Calculated properties

According to r²SCAN ΔSCF, a Zn atom (neighbours O at 1.93, 1.94 and 2.18 Å; H at 1.61 Å; nearest metal Ga at 2.93 Å; 1.61 Å from the defect) at two interstitial H from a split H2 (charge 0; as one H on metal and a hydroxyl; the metals nearest to either H are Zn at 1.6 Å, Zn at 2.5 Å, In at 2.6 Å, In at 2.6 Å and In at 2.8 Å) in amorphous mixed oxide of indium, gallium and zinc in the atomic proportions 1:1:2 (remark: not checked against measurements; a learned potential made the glass) has a ΔBE(Zn 2p) relative to the Zn mean in the defect-free film of -0.19 eV.
At the harmonic transition-state theory on RPBE//rev-vdW-DF2 level, the reaction RhH(PF3)4* → RhH(PF3)3* + PF3* on Rh(111) precovered with 1.9 PF3 per nm² (1.57 nm² cell) (remark: may be too fast, as any rise to the separated fragments isn't counted; the reactant is unbound in this method, so this means little) shows a log10(k1/s⁻¹), forward step, T = 200 °C of 12.6, a log10(k1/s⁻¹), forward step, T = 300 °C of 12.6 and a log10(k1/s⁻¹), forward step, T = 400 °C of 12.6.
According to LAK ΔSCF on r²SCAN geometries, the nearest metal to an H on metal at an O vacancy holding two H (charge +2) in Ga2O3 in the amorphous state (remark: not checked against measurements; a learned potential made the glass; without the cell's charged background, about 0.2 eV higher per unit of positive charge) has a site-averaged Ga 2p CLS (8 Ga sites, site BE minus mean Ga BE in the defect-free film) of 0.33 eV, a min. ΔBE(Ga 2p) (8 Ga sites, vs. mean Ga BE of the defect-free film) of -0.35 eV, an Eb(Ga 2p, highest of 8 Ga sites) − Eb(Ga 2p, defect-free film mean) of 0.65 eV, a Ga 2p XPS binding energy shift from the gallium average of the defect-free film, mean of the 4 sites coordinated to 3 O and 1 H of 0.14 eV and a Ga 2p XPS binding energy shift from the gallium average of the defect-free film, mean of the 4 sites coordinated to 4 O and 1 H of 0.52 eV.
At the PBEsol ΔSCF on r²SCAN+rVV10 geometries level, a surface Hf atom (bonded to 5 O, and to C of the adsorbate; 1.8 Å below the adsorbate-free surface's top heavy atom) beside intact adsorbed CF2 on hydroxylated monoclinic HfO2(-111) surface (2.3 terminal OH/nm², 2.3 bridging OH/nm²) (coverage 0.76 per nm²) (remark: its lab check passed, but had no case like this; its calibration, in a metal, may not carry over; at best metastable, as a reacted form is lower; a bond of the surface opens; less sure for a transition metal in a compound) shows a binding energy Eb of the hafnium 4f7/2 level with respect to the vacuum level of the surface without adsorbates (calibrated to one measured line) of 20.94 eV.